Zn3La2Ba (P4/mmm) by AM05 → electronic density of states near the Fermi level (within about 0.2 eV) 0.858 states/eV per atom